Computed values

1. Li2AgAl (#216): r²SCAN (remark: not checked against measurements) Li s-state weight in the summed PDOS at EF 7 %, Li p-orbital share of the PDOS at EF 6 %, Ag s-state weight in the summed PDOS at EF 4 %, Ag p-orbital share of the PDOS at EF 5 %, Ag d-state weight in the summed PDOS at EF 6 %, Al s-state weight in the summed PDOS at EF 5 %
2. TiSi2 (#70), antisite Ti on the Si sublattice, a < b < c: r²SCAN defect relaxation volume (192-site supercell) 6.6 Å³, separation between the defect atom and its nearest Si neighbour 2.60 Å, off-center displacement of the Ti defect atom 0.11 Å, net atomic charge of the Ti defect atom from Bader analysis 1.01 e
3. beta-Ga2O3 (#12), Fe atom occupying a Ga lattice site, charge 0, spin 5/2, on the Ga site with 6 O at a mean 2.00 Å, about Cs symmetry, nucleus: Ga with 4 O at 1.83 to 1.86 Å, 3.34 Å from the atom with the most spin, mean of 2 alike: PBEsol on HSE06 geometries (remark: the isotropic part lacks core polarization) gallium-69 contact hyperfine constant 7.32 MHz, ⁶⁹Ga anisotropic hyperfine parameter b (A∥ = a + 2b) 0.84 MHz
4. Cl_S in free-standing monolayer 2H-MoS2 under 4% biaxial tensile strain: r2SCAN+rVV10 (remark: depends on the cell's size; a carrier spreads over the cell; not checked against measurements) E_f(q=0), references Cl2 gas and α-S 0.63 eV
5. Si(110) with each topmost Si atom capped by a single H, band of the Si-H stretch of SiH bonded to three Si (the lower in wavenumber of 2 such; one mode per cell) at the reacting site after the step Si-H* + SiMe3(NMe2) → Si-SiMe3* + HNMe2, computational cell 1.3 nm² in area: rev-vdW-DF2 (remark: the product may have lower forms) avg. bond length (stretching bonds) 1.504 Å
6. Sn-substituted ZrO2 in the antipolar orthorhombic Pbca structure (6.25% of cation sites) with uncompensated vacancies on 1.56% of the O sublattice, stress-free, Zr30Sn2O63 SQS supercell, one configuration: LDA (remark: not checked against measurements) smallest pseudocubic lattice constant 4.977 Å, intermediate pseudocubic lattice constant 5.043 Å, maximum pseudocubic lattice parameter 5.216 Å
7. a-GaZnO (Ga:Zn = 1:1), Ga atom (bonded to 4 O; 3.21 Å from the defect) at an O vacancy (charge +2; the missing O was bonded to 1 Ga and 3 Zn; nearest metals Ga at 2.1 Å, Zn at 2.2 Å, Zn at 2.2 Å, Zn at 2.2 Å and Ga at 3.0 Å): LAK on r2SCAN geometries (remark: such values missed their lab check; a learned potential made the glass; includes a lasting rearrangement of the glass; the sign means little, as η is near 1) ⁷¹Ga C_Q -17.0 MHz
8. aqueous cleavage of the Al-N bond of Al(OH)2(H2O)-NHAl(OH)2(H2O) (a cluster model of AlN) by NH2OH (by its O), plus 3 explicit H2O, etchant conc. 1 M, route beginning with attachment of the incoming group to the metal: ωB97M-V/SMD//B3LYP-D4 (remark: this method missed its lab check; includes the metal's uptake of water; the metal may hold too few waters; forms with a further bridge, which can be much lower, were left out) electronic energy change on forming the reactant complex from the isolated reactants -93.1 kJ mol⁻¹, electronic energy of the first saddle point (Al–O bond making with H transfer) relative to the separated-reactant asymptote -45.5 kJ mol⁻¹, ΔEel of the intermediate vs. separated reactants (scissile bond intact, new non-aqua ligand on the metal) -97.8 kJ mol⁻¹, electronic energy of TS2 (Al-N bond cleavage) relative to the separated reactants -37.5 kJ mol⁻¹, relative electronic energy of the product complex (separated reactants set to zero) -131.3 kJ mol⁻¹
9. H2O on fluorinated monoclinic ZrO2(001) with F_br at 7.5 nm⁻², not dissociated, surface concentration 0.93E14 cm-2: RPBE-D3//r2SCAN+rVV10 (remark: not checked against measurements) adsorption energy (negative if bound) -0.94 eV
10. wurtzite GaN with Li on 4.17% of the cation sites and P on 4.17% of the cation sites, stress-free, one quasi-random Ga44Li2P2N48 cell: LDA (remark: the same calculation in HSE06 missed its lab check) theoretical energy band gap (counting any defect levels) 1.8 eV
11. the reaction CHCHCHCHCH* → CHCHCCHCH* + H* on Si-terminated NiSi2(111): RPBE//rev-vdW-DF2 (remark: not checked against measurements) reaction energy at infinite separation of the adsorbed species -0.05 eV
12. SiC (#186), 4H, uniaxial tensile stress along [0001]: r²SCAN (remark: this method missed its lab check) ideal tensile strength (first maximum of the true stress) 48.3 GPa, ideal strength to Young's modulus ratio 0.085